Computed values

GaPtV (space group I4mm), (110) surface, slab thickness = 9.8 Å | r²SCAN | γ<sub>surf</sub>: 1.8 J/m^2
TiZr<sub>5</sub>N<sub>6</sub> (space group P-3m1), Sn at the Ti position (Sn<sub>Ti</sub>), 1 in every 4 substituted | HISS | mean density of states in a window of roughly ±0.4 eV centred on E<sub>F</sub>: 0.281 states/eV per atom
RbUCuS3 (space group Cmcm), Cl substituting for S (5-fold site), 1 in 18 | LDA | mean density of states in a window of roughly ±0.4 eV centred on E<sub>F</sub>: 1.074 states/eV per atom | spin polarisation near the Fermi level: 96.02 % | net spin magnetic moment per cell: 13 Bohr magnetons | largest local spin magnetic moment μ<sub>spin</sub>: 1.941 Bohr magnetons
InSbS2Se (space group P21/m), sheet, 2 layers | r2SCAN+D3(BJ) | computed band-gap energy: 1.7 eV
Cu<sub>3</sub>AgTi<sub>2</sub> (space group P3m1), (11-20) surface, slab thickness = 8.1 Å | vdW-DF2 | mean density of states in a window of roughly ±0.2 eV centred on E<sub>F</sub>: 0.884 states/eV per atom
half-Heusler ZrNiGe (space group F-43m), (110) surface, 4.1 Å film | rVV10 | computed min. direct gap: 0.273 eV
In<sub>3</sub>PtY<sub>4</sub>, (110)-oriented film, thickness ≈ 10 Å, indices referred to the ordered cell, La substituted for the outermost Y | HISS | computed band-gap energy: 0.0 eV
MnRbI<sub>3</sub> (space group P6<sub>3</sub>/mmc), Cu at the Mn position (Cu<sub>Mn</sub>), 1 in every 6 substituted | r²SCAN | cell parameter a: 8.121 angstrom | c lattice constant: 6.874 angstrom | average nearest-neighbor distance at the 6-coordinate dopant site: 2.840 angstrom | volumetric strain based on volume per atom: -1.759 %